DFT results

Q: What does DFT (r2SCAN) give for monoclinic CuLiY2Ba2Se6 [No. 6]?
A: The transverse elastic wave velocity in the polycrystal is 2.330 km s⁻¹ and the elastic-constant Debye temperature TD is 254.9 K.

Task: estimate the TASK result for a scandium-for-calcium substitution in tetragonal MgCaSb [No. 139] (substituted fraction x = 1/18).
Answer: DOS within ~0.4 eV of EF 0.135 states/eV per atom